DFT results

hydroxylated anatase TiO2(001), with 4.7 terminal OH per nm², surface Ti atom (bonded to 6 O; 1.5 Å below the adsorbate-free surface's top heavy atom) beside intact adsorbed HfI4, coverage 0.78 per nm² | r2SCAN ΔSCF on r2SCAN+rVV10 geometries (remark: its lab check passed, but had no case like this; the real surface's full reconstruction is left out; less sure, as electrons probably drifted into a level that the hole pulls down; less sure for a transition metal in a compound) | core-level Ti 2p3/2 binding-energy shift (relative to the substrate's own line) 0.14 eV | final-state (screening) part of the Ti 2p3/2 shift (relative to the substrate's own line) -0.23 eV